Compound & Space group & Case & Method & Remark & Activation energy of diffusion at a fixed vacancy concentration [eV] \\
\hline
IrSi & Pnma & K migration by the vacancy mechanism, on Si's site, paired with a vacancy of Si, axes b < a < c & RPBE on r2SCAN geometries & the same calculation in r2SCAN missed its lab check; the whole cell distorts, so it may depend on the cell's size; may not be converged with the cell's size; an upper bound & 0.15 \\